Computed values

CaSrBa2O8 [#71]
functional: LDA
remark: doubtful: it includes the strain energy of another functional's geometry
enthalpy of mixing ΔH_mix from the Cmmm end members BaSrO4 and BaCaO4: -5.679 meV/atom